At the r2SCAN level, Ca2ZrIr4Ga3 (P-4m2) shows an interband contribution to ε2 at 3 eV of 15 and an interband contribution to ε2 at 5 eV of 6.8.